First-principles data

AlN, V(Al)–Ga(Al) complex, charge -1, spin 1, about C1 symmetry, nucleus: Al with 4 N at 1.87 to 1.90 Å, 1.87 Å from the atom with the most spin by PBEsol on HSE06 geometries (remark: the isotropic part lacks core polarization) -> ²⁷Al Fermi contact coupling A_iso -11.0 MHz, ²⁷Al anisotropic hyperfine constant b (A∥ = a + 2b) 0.49 MHz
alpha-Al2O3 [R-3c], Hf on Al's site next to Hf on Al's site, charge +1, spin 1/2, about D3 symmetry, nucleus: Al with 6 O at 1.81 to 2.00 Å, 2.92 Å from the atom with the most spin, mean of 6 alike by DFT-HSE06 (remark: the isotropic part lacks core polarization) -> ²⁷Al Fermi contact coupling A_iso 3.99 MHz, ²⁷Al anisotropic hyperfine constant b (A∥ = a + 2b) 0.39 MHz